DFT results

compound & system & theory & remark & result \\
\hline
Br$_{2}$ on bare C54-phase TiSi$_{2}$(001) & coverage 0.64 per nm², reacted: split into 2 × Br (on Ti), 1 Br-Br bond opened & r2SCAN+rVV10 & the thin slab distorts; the surface is metastable, as it has a lower form & QTAIM net charge on the adsorbate's original atoms -1.19 e; ΔΦ 0.63 eV \\
HF/θ-TaN(0001), bare Ta termination & coverage 1.12 per nm², reacted: split into F (on Ta) and H (on Ta), 1 F-H bond opened & r2SCAN+rVV10 & the surface is metastable, as it has a lower form & QTAIM net charge on the adsorbate's original atoms -1.43 e; ΔΦ -0.17 eV \\
SnCl$_{4}$ on an otherwise clean Cu(111) surface & coverage 1.14 per nm², reacted: split into SnCl2 (on Cu) and 2 × Cl (on Cu), 2 Sn-Cl bonds opened & r2SCAN+rVV10 & - & QTAIM net charge on the adsorbate's original atoms -1.46 e; ΔΦ -0.05 eV \\
GaMe3 adsorbed on bare Si0.5Ge0.5(100), with buckled dimers (p(2×2)) & coverage 0.82 per nm², reacted: split into GaC2H6 (on Ge) and CH3 (on Si), 1 Ga-C bond opened & r2SCAN+rVV10 & one random arrangement of the alloy & QTAIM net charge on the adsorbate's original atoms -0.44 e; vacuum level shift ΔE$_{vac}$ due to adsorption -0.54 eV \\
SiH$_{2}$I$_{2}$ on an otherwise clean Ru(0001) surface & coverage 0.99 per nm², reacted: split into Si (on Ru), 2 × H (on Ru) and 2 × I (on Ru), 2 Si-H and 2 I-Si bonds opened & r2SCAN+rVV10 & - & QTAIM net charge on the adsorbate's original atoms -0.29 e; ΔΦ -0.63 eV \\
HCl on AlN(10$\bar{1}$0) with every top Al capped by one OH and every top N capped by one H & coverage 1.08 per nm², reacted: split into Cl (unbound) and H (on O), 1 Cl-H bond opened & r2SCAN+rVV10 & the surface is metastable, as it has a lower form & QTAIM net charge on the adsorbate's original atoms -0.12 e; vacuum level shift ΔE$_{vac}$ due to adsorption 0.71 eV \\
clean p(2×2) Si(100) with tilted (buckled) surface dimers and adsorbed XeF$_{2}$ & coverage 0.85 per nm², reacted: split into Xe (unbound) and 2 × F (on Si), 2 Xe-F bonds opened & r2SCAN+rVV10 & - & QTAIM net charge on the adsorbate's original atoms -1.72 e; vacuum level shift ΔE$_{vac}$ due to adsorption 0.04 eV \\
CF3COOH adsorbed on β-Si3N4(0001) with 6.0 NH2 and 6.0 NH per nm² & coverage 0.67 per nm², reacted: split into C2O2F3 (unbound) and H (on N), 1 O-H bond opened & r2SCAN+rVV10 & - & QTAIM net charge on the adsorbate's original atoms -0.34 e; vacuum level shift ΔE$_{vac}$ due to adsorption 1.05 eV \\
HCl adsorbed on bare wurtzite ZnO(10-10) & coverage 0.75 per nm², reacted: split into Cl (on Zn) and H (on O), 1 Cl-H bond opened & r2SCAN+rVV10 & - & QTAIM net charge on the adsorbate's original atoms -0.04 e; vacuum level shift ΔE$_{vac}$ due to adsorption 0.11 eV \\
dimethylaminosilane (DMAS) adsorbed on a bare Ir(111) slab & coverage 0.98 per nm², reacted: split into SiC2H6N (on Ir) and 3 × H (on Ir), 3 Si-H bonds opened & r2SCAN+rVV10 & - & QTAIM net charge on the adsorbate's original atoms 1.36 e; ΔΦ -1.32 eV \\
Cl$_{2}$ on an otherwise clean Rh(111) surface & coverage 1.01 per nm², reacted: split into 2 × Cl (on Rh), 1 Cl-Cl bond opened & r2SCAN+rVV10 & - & QTAIM net charge on the adsorbate's original atoms -0.82 e; ΔΦ -0.04 eV \\
SiH$_{2}$Cl$_{2}$ on an otherwise clean Ti(0001) surface & coverage 0.84 per nm², reacted: split into SiH (on Ti), H (on Ti) and 2 × Cl (on Ti), 1 Si-H and 2 Si-Cl bonds opened & r2SCAN+rVV10 & the slab's magnetism is unchecked; the slab's magnetism is probably much exaggerated; some Bader basins are ill defined & QTAIM net charge on the adsorbate's original atoms -3.37 e \\
HBr adsorbed on bare Pd(111) & coverage 0.95 per nm², reacted: split into Br (on Pd) and H (on Pd), 1 Br-H bond opened & r2SCAN+rVV10 & - & QTAIM net charge on the adsorbate's original atoms -0.37 e; ΔΦ -0.01 eV \\
Cl$_{2}$ on an otherwise clean Mo(110) surface & coverage 0.89 per nm², reacted: split into 2 × Cl (on Mo), 1 Cl-Cl bond opened & r2SCAN+rVV10 & - & QTAIM net charge on the adsorbate's original atoms -1.29 e; ΔΦ -0.14 eV \\
GeH$_{4}$ on an otherwise clean Pt(111) surface & coverage 0.94 per nm², reacted: split into GeH (on Pt) and 3 × H (on Pt), 3 Ge-H bonds opened & r2SCAN+rVV10 & - & QTAIM net charge on the adsorbate's original atoms 0.61 e; ΔΦ -0.66 eV \\